crystal & symmetry & system & theory & remark & formation energy [eV per atom] \\
\hline
MnZn$_{12}$ & Im$\bar{3}$, cubic & - & SevenNet-l3i5 (machine-learned potential) & - & 0.01 \\
Ta4Fe5Ge & P4/mmm & - & MS-B86bl & doubtful: it includes the strain energy of another functional's geometry & -0.17 \\
Nb$_3$Cr$_5$ & Im$\bar{3}$m, cubic & - & AM05 & doubtful: it includes the strain energy of another functional's geometry & 0.12 \\
HgSnSeTe & Amm2, orthorhombic & - & SOGGA11 & doubtful: it includes the strain energy of another functional's geometry & -0.16 \\
Y$_3$Si$_2$C$_2$ & I4/mmm, tetragonal & - & SevenNet-l3i5 (machine-learned potential) & - & -0.49 \\
Co$_6$IrPt & P4/mmm, tetragonal & - & LDA & doubtful: it includes the strain energy of another functional's geometry & 0.08 \\
LuMoO$_4$ & C2/c, monoclinic & - & PBEsol & - & -2.72 \\
BaAl$_2$S$_4$ & I422, tetragonal & - & PBEsol & - & -1.51 \\
Pb3Te2Br2 & C2/m & - & MS1 & - & -0.60 \\
C$_{10}$H$_5$ClF$_2$N$_2$OS & P$\bar{1}$, triclinic & - & r2SCAN+D3(BJ) & - & -0.31 \\
Sn$_2$In$_2$Te$_5$ & P3m1, trigonal & P3m1 order with 21% unlike pairs & rev-vdW-DF2 & - & -0.27 \\
NiCuAl$_4$ & P3m1, trigonal & - & LDA & doubtful: it includes the strain energy of another functional's geometry & -0.18 \\